DFT results

1. methylated amorphous SiO2 (a model of SiOCH), with 2.8 Si-CH3 and 1.4 OH per nm², NH3 adsorbed on a full inhibitor layer of (dimethylamino)trimethylsilane (bound by SiMe3(NMe2) + H* → SiC3H9* + C2H7N; 0.7 per nm²), 1.45 nm² cell, gas at 10 Pa: transition-state theory on HSE06-D3(BJ)//r2SCAN+rVV10 (remark: r2SCAN+rVV10 missed its lab check on layers' densities and losses; one patch of a glass that a learned potential made; the slab may have a lower form) log10 of the equilibrium fractional coverage by the intact molecule at 250 °C, ignoring reactions -6.9
2. bare copper(111), tricarbonyl(trimethylenemethane)ruthenium adsorbed on a full inhibitor layer of benzenethiol (bound by PhSH → C6H5S* + ½ H2; 5.4 per nm²), less one molecule per cell,, 1.48 nm² cell, gas at 10 Pa: transition-state theory on rev-vdW-DF2//r2SCAN+rVV10 (remark: not checked against measurements; with estimated vibrations) log10 of the equilibrium fractional coverage by the intact molecule at 250 °C, ignoring reactions -11.0